We ran LDA on hexagonal titanium tin bismuth nitride Ti₄SnBiN₂ (P-6m2, hexagonal) and found that its theoretical electronic band gap is 0.00 eV.